Calculated properties

Task: estimate the r²SCAN result for hexagonal KLuZn₂Ge₂ (P-6m2).
Answer: ρ 5.81 g/cc, energy of cohesion 3.02 eV atom⁻¹ and N(E_F) 0.46 per eV per atom

Task: estimate the r²SCAN result for tetragonal Ti₂Cu₂SiP (P4mm).
Answer: ρ 5.83 g/cc, energy of cohesion 4.90 eV atom⁻¹ and N(E_F) 0.478 per eV per atom

Task: estimate the r²SCAN result for monoclinic Rb₂Zr₂O₅ (C2/m).
Answer: E_f -2.98 eV atom⁻¹

Q: What does r²SCAN give for calcite-type InBO₃ (R-3c)?
A: The m_h* along the heaviest direction is 4.34 m0, the m*_DOS,h is 7.07 m0, the VB1–VB2 splitting at the VBM is 0.58 eV and the minimum VB1–VB2 splitting over states near the VBM is 0.14 eV.

Q: What does r2SCAN+rVV10 give for TlInS₂-II?
A: The lowest optical phonon frequency is 46 cm^-1, the ω_max(Γ) with LO–TO splitting is 289 cm^-1 and the frequency of Tl vibrating in phase with its periodic images is 47 cm^-1.

Measurements on GeTe (R3m) find a refractive index of 6 (polycrystal, 298 K, zero-frequency limit, electronic part only).
Q: What does HSE06+D3, of the electrons alone, at long wavelengths give for GeTe (P63mc)?
A: The linear birefringence is 0.822 and the optical index n is 2.887.

Task: estimate the r2SCAN, averaged at 300 K result for CaGa2SiO6 (P21).
Answer: average hole effective mass 5.58 m0

Q: What does HSE06 give for Bi2CdSnO6 (R3)?
A: The E_f is -1.25 eV atom⁻¹.

Task: estimate the r²SCAN result for tetragonal LuSc₂Ru (I-42m).
Answer: ρ 6.97 g/cc, energy above the lowest-energy combination of other phases 27 meV/atom, energy of cohesion 5.02 eV atom⁻¹ and N(E_F) 0.79 per eV per atom

Task: estimate the r²SCAN result for Li2MgHgB2 (P3m1).
Answer: average volume per atom 14.9 Å3/atom

Q: What does r2SCAN+rVV10 give for tetragonal Lu₂IrAu (P4/mmm)?
A: The E_f is -0.96 eV atom⁻¹.

Task: estimate the PBEsol result for cubic Li₂RhSn (F-43m).
Answer: average volume per atom 14.9 Å3/atom

Q: What does r²SCAN give for Pb(HCO2)2 (P21212)?
A: The ε(0) is 14.7.

Q: What does HSE06 give for cubic SrHg₂GeF₆ (Fm-3m)?
A: The calculated electronic band gap is 3.85 eV.

Experimentally, RbAu (CsCl type, Pm-3m) has a density of 6.78 g/cm³.
Task: estimate the r²SCAN result for cubic RbAu (Fm-3m).
Answer: ρ 5.57 g/cc, energy above the lowest-energy combination of other phases 82 meV/atom and energy of cohesion 2.33 eV atom⁻¹

Q: What does r2SCAN+rVV10 give for orthorhombic Ba₂Bi₂Sb (Imm2)?
A: The average volume per atom is 37.5 Å3/atom.